Calculated properties

La3Pt2 in R-3; r²SCAN; formation energy: -1.1 eV per atom